PET-OMAD-S (machine-learned potential) predicts that YTaNbGe2 (space group F222) has a ΔH_mix relative to YTa2Ge2 (I4/mmm) and YNb2Ge2 (I4/mmm) of -1.003 meV per atom.